Within r2SCAN+rVV10, K3Sb [P6_3/mmc, No. 194] is found to have an electron mass (in the ab plane) of 0.20 m_e and an electron mass (along c) of 0.15 m_e.
Within r2SCAN meta-GGA, NbPuSr2O6 [C2/m, No. 12] is found to have an electron mass (along b) of 0.46 m_e, an electron mass (at 2° from c) of 0.51 m_e and an electron mass (at 2° from the normal to the bc plane) of 12 m_e.
Hg3Tl2Te4 [C2/c, No. 15] was studied in r2SCAN+rVV10, where its electron mass (at 14° from the normal to the bc plane) equals 0.12 m_e, its electron mass (along b) equals 0.16 m_e and its electron mass (at 14° from c) equals 0.19 m_e.
Hf2ZnNaF11 [C2/m, No. 12] was studied in r2SCAN meta-GGA, where its electron mass (at 10° from c) equals 1.3 m_e, its electron mass (along b) equals 1.6 m_e and its electron mass (at 10° from the normal to the bc plane) equals 2.0 m_e.
CsNaAl2Cl8 [R-3] was studied in r2SCAN+rVV10, where its electron mass (in the ab plane) equals 0.43 m_e and its electron mass (along c) equals 0.46 m_e.
TaSnF7 [P2_1/m, No. 11] was studied in r2SCAN meta-GGA, where its electron mass (at 11° from c) equals 5.8 m_e, its electron mass (along b) equals 7.3 m_e and its electron mass (at 11° from the normal to the bc plane) equals 13 m_e.
ScHS [P-6m2] was studied in r2SCAN meta-GGA, where its electron mass (in the ab plane) equals 0.66 m_e and its electron mass (along c) equals 2.8 m_e.
Within r2SCAN+rVV10, C6H2CdN2O4 [P2_1/c, No. 14] is found to have an electron mass (at 2° from c) of 3.9 m_e, an electron mass (along b) of 7.8 m_e and an electron mass (at 2° from the normal to the bc plane) of 18 m_e.
Within r2SCAN meta-GGA, CuP3O8 [C2/m] is found to have an electron mass (at 8° from [101]) of 0.50 m_e, an electron mass (along b) of 0.53 m_e and an electron mass (at 10° from [10−1]) of 1.2 m_e.
Within r2SCAN+U, CoMgTeO6 [P312, No. 149] is found to have an electron mass (in the ab plane) of 3.6 m_e and an electron mass (along c) of 11 m_e.
Al2Sr2BaAs4 [C2/m, No. 12] was studied in r2SCAN+rVV10, where its electron mass (along b) equals 0.14 m_e, its electron mass (at 20° from [10−1]) equals 0.88 m_e and its electron mass (at 20° from [101]) equals 1.6 m_e.
Within r2SCAN+U+rVV10, CrK3Rb3Br8 [C2/m, No. 12] is found to have an electron mass (along b) of 5.0 m_e and an electron mass (along c) of 8.6 m_e.